Ta4N5, (100) film, about 14 Å thick, with O for the outermost N by PBEsol -> electronic DOS in a window of about ±0.2 eV centered on the Fermi energy 0.336 states/eV per atom
VSn2, (0001) thin film, about 7 Å thick, with Ge for the outermost Sn by r²SCAN -> electronic DOS in a window of about ±0.2 eV centered on the Fermi energy 0.804 states/eV per atom, spin polarization around the Fermi energy 30.15 %, highest spin moment of any atom 2.646 μB
Hf3Si (space group I-4), (110)-oriented surface, 7.6 Å film by r²SCAN -> electronic DOS in a window of about ±0.2 eV centered on the Fermi energy 0.892 states/eV per atom
YCu3Ga2 (space group P63/mmc), (10-10) surface, 10.6 Å film by r²SCAN -> electronic DOS in a window of about ±0.2 eV centered on the Fermi energy 0.417 states/eV per atom
RuPd5GeSi2 (space group Amm2), (110)-oriented surface, 5.2 Å film by r²SCAN+SOC -> electronic DOS in a window of about ±0.2 eV centered on the Fermi energy 0.445 states/eV per atom
AgZnTe2, (110) film, about 9 Å thick by HSE06 -> electronic DOS in a window of about ±0.2 eV centered on the Fermi energy 0.382 states/eV per atom
Sr2Au2Al (space group Fdd2), (100)-oriented surface, 5.4 Å film by HSE06 -> electronic DOS in a window of about ±0.2 eV centered on the Fermi energy 0.644 states/eV per atom
La3PdZn, (110) thin film, about 10 Å thick (on the ordered crystal's own axes), with Y for the outermost La by r²SCAN -> electronic DOS in a window of about ±0.2 eV centered on the Fermi energy 0.812 states/eV per atom